Computed values

We ran HSE06 on the As(Si)–Mg(Si) center in α-quartz SiO2 in No. 154 (remark: the host may rearrange around As_Si–Mg_Si(+1)) and found that its total magnetic moment in charge state +1 is 0 μ_B.
When a Ru3Zr2Sb2(01-15) slab in No. 160 (top layer Zr, then Ru and Sb, from the bulk band edges) is calculated with r2SCAN, the electron affinity is 2.54 eV.